## ZrTiN2 (space group C2), -4.5% biaxial strain in the (010) plane
LDA results
computed electronic band gap: 0.00 eV

## As1 Mn1 O1 Si1 (space group Pmma, #51)
PET-OMat-S (machine-learned potential) results
remark: not the ground state; doubtful: it relaxed to a cell whose proportions differ from the given one's by over 8%
lowest optical phonon frequency at Γ (imaginary shown as negative): -185.3 cm^-1